Computed values

bare (100) face of TiN vs. amorphous Al₂O₃ with 7.2 OH per nm², initial uptake of tetrakis(dimethylamido)molybdenum after the inhibitor (dimethylamino)trimethylsilane (100 Pa; a layer with a one-molecule gap in each cell wherever it stays), precursor partial pressure 10 Pa by transition-state theory on optB88-vdW//r²SCAN+rVV10 (no better than guessing on published processes) (remark: r2SCAN+rVV10 missed its lab check on sticking probabilities; first steps on ideal surfaces, not a film's selectivity; one patch of a glass that a learned potential made; the limits are for a further step that takes 1 s or no time; the slab has a lower form; this approach missed its lab check on selectivity) -> lower end of the estimated range of log10 of the TiN(100) versus Al₂O₃ uptake-rate ratio at 150 °C 0.0, upper limit of the common logarithm of the ratio of the uptake rate on the (100) surface of TiN to that on Al₂O₃ at 150 °C 5.0